Computed values

- RuZnSn4 (space group I4/mcm): BEEF-vdW (remark: doubtful: the k-mesh, or the interpolation on it, may be too coarse) density of states within about 0.4 eV of the Fermi level 0.315 states/eV per atom
- Al2CO (space group I-42d), (110) surface, 4.7 Å film: SevenNet-l3i5+D3(BJ) (machine-learned potential) surface energy 2.14 J/m2